{"compound": "N2 Sn1 Zn1", "space_group": "Pm", "method": "PET-OMat-S (machine-learned potential)", "ΔE relative to the Pna21 configuration [meV atom⁻¹]": 48.15}